Computed values

formula & space group & case & functional & remark & result \\
\hline
Ir & Fm-3m & free-standing 0.68 nm thick (110) film, 5 atomic layers, with 9.5 O atoms/nm² adsorbed in an ordered layer on the top face & DFT-r2SCAN & - & DOS(E$_{F}$) normalised by the number of atoms in the conductor 0.984 states/(eV atom) \\
TaN & P-6m2 & free-standing 0.44 nm thick (11-20) film, 3 atomic layers & PBEsol on rescaled r²SCAN geometries & - & N(E$_{F}$) 0.566 states/(eV atom) \\
tantalum monophosphide (TaP) & I4$_{1}$md & freestanding NW (wire axis ∥ [110], D = 1.24 nm), 36 atoms per repeat, as Ta18P18 & PBEsol + non-self-consistent spin-orbit coupling on rescaled r²SCAN geometries & partly reconstructed from the ideal cut & N(E$_{F}$) 0.503 states/(eV atom) \\
platinum monosilicide (PtSi) & Pnma & freestanding 0.9 nm thick membrane with (010) surface orientation, made, 5 atomic layers & PBEsol + non-self-consistent spin-orbit coupling on rescaled r²SCAN geometries & - & N(E$_{F}$) 0.326 states/(eV atom) \\
copper (Cu) & Fm-3m & randomly distributed substitutional P on Cu sites, 12.0 per 100 lattice sites & DFT-PBEsol & - & N(E$_{F}$) 0.30 states/(eV atom) \\
zirconium trialuminide (Al$_{3}$Zr) & I4/mmm & randomly distributed O interstitials, D023 structure, 12.0 per 100 lattice sites & LDA on PBEsol geometries & - & N(E$_{F}$) 0.33 states/(eV atom) \\
elemental tantalum (Ta) & Im-3m & randomly distributed substitutional P on Ta sites, 6.0 per 100 lattice sites & r²SCAN on PBEsol geometries & - & N(E$_{F}$) 0.98 states/(eV atom) \\
ruthenium monosilicide (RuSi) & Pm-3m & freestanding 0.44 nm thick membrane with (100) surface orientation, made, 3 atomic layers, both faces Si-terminated & PBEsol on rescaled r²SCAN geometries & - & N(E$_{F}$) 0.404 states/(eV atom) \\